{"compound": "FeKRb2F5", "space_group": "Ima2", "method": "r2SCAN+U", "heat of formation [eV atom⁻¹]": -2.83}
{"compound": "Be2Co", "space_group": "Cmcm", "method": "DFT-r2SCAN", "heat of formation [eV atom⁻¹]": -0.22}